| compound | system | functional | remark | threshold defect concentration (lowering the lattice thermal conductivity at 300 K by 10%) [cm⁻³] |
|---|---|---|---|---|
| 4H-silicon carbide | boron dopant on a silicon site, 4H phase, defect on the Si h site, charge state -1, without free-carrier scattering, orientationally averaged | r2SCAN + T-matrix and Boltzmann transport | this method missed its lab check on dopants that give free carriers; the defect's scattering is probably a little low | 5.6e+19 |